Simulation summary

GeMn2Se6Ta in Pm by r2SCAN+rVV10 → net spin moment 0.00 μB per atom
ClF5 in I4 by r²SCAN → net spin moment 0.00 μB per atom
Ba2BeP2 in Ibam by r²SCAN → net spin moment 0.00 μB per atom
Ag3CuSTe in P2_1 by HSE06+D3 → net spin moment 0.00 μB per atom
PdSb3V3 in C2/m by r2SCAN+rVV10 → net spin moment 0.29 μB per atom
Co3FeRh4Si4 in Pm by GGA-PBEsol (remark: the magnetic order is undecided) → net spin moment 0.00 μB per atom
InN5Sc4 in R-3m by r²SCAN → net spin moment 0.00 μB per atom
YFeO3 (yttrium orthoferrite) in P6_3cm by r²SCAN → net spin moment 0.00 μB per atom
N4Sc2W in Pbam by r²SCAN → net spin moment 0.00 μB per atom
AsBi2 in C2/m by r2SCAN+rVV10 → net spin moment 0.00 μB per atom
Cu3LaO6 in Imma by r²SCAN → net spin moment 0.00 μB per atom
GaNiO3 in P2_1/m by r2SCAN+U (remark: the magnetic order is undecided) → net spin moment 0.00 μB per atom